First-principles data

A Ge dopant on a Ga site (next to 1 In and 3 Te) in trigonal InGaSeTe (space group P3m1) (1 of 8 replaced) was studied in PBE+D3(BJ) (remark: doubtful: the moment doesn't fit the electron count, so bands are partly filled on this k-mesh), where its calculated gap between filled and empty levels equals 0.000 eV.

P substituting for Si (site 3 of 3) in Si7Ge (space group P-42m) (under +2.4% of biaxial strain in the (001) plane, 1 in 28) was studied in DFT-LDA, where its calculated gap between filled and empty levels equals 0.000 eV.

A neutral vacant Ga site (site 3 of 4) in trigonal Ga4Se3S (space group P3m1) (biaxial ε_∥ = -2.4% on (0001), 32 atoms/cell) was studied in PBEsol+D3(BJ) (remark: doubtful: the moment doesn't fit the electron count, so bands are partly filled on this k-mesh), where its calculated gap between filled and empty levels equals 0.000 eV.

Within r2SCAN+rVV10, trigonal Mo2S2SeTe (space group P3m1) is found to have a calculated gap between filled and empty levels of 0.000 eV.

A Si dopant on a N site in rhombohedral Al6C3N2 (space group R-3m) (1 of 6 replaced) was studied in hybrid DFT (HSE06), where its calculated gap between filled and empty levels equals 0.000 eV and its largest spin moment on one atom equals 0.129 μB.

Fe substituting for Zn (next to 2 S and 2 Se) in Mg3Zn3S2Se4 (space group P-4m2) (16.7% Fe) was studied in HSEsol, where its calculated gap between filled and empty levels equals 2.228 eV, its net spin moment of the cell equals 4 μB and its largest spin moment on one atom equals 3.506 μB.

Within DFT-LDA, a neutral Te-on-Sn antisite (next to 2 Se and 1 Te) in SnGeSeTe (space group Pm) (32-atom cell) is found to have a calculated gap between filled and empty levels of 0.000 eV.

A substitutional P dopant (site 1 of 2) in 4H-Ge (space group P63/mmc) (x_P = 12.5%) was studied in GFN1-xTB (tight binding), where its calculated gap between filled and empty levels equals 0.000 eV.